Compound, Space group, System, Method, Remark, "Ordering energy ΔE_ord (CE of a machine-learned interatomic potential, with scaling to DFT) [meV atom⁻¹]"
CoNi4Ta2, C2/m, pair: Co Ni, "PET-OMATPES, in a cluster expansion on structures that the potential relaxed and DFT didn't", not scaled to DFT, 4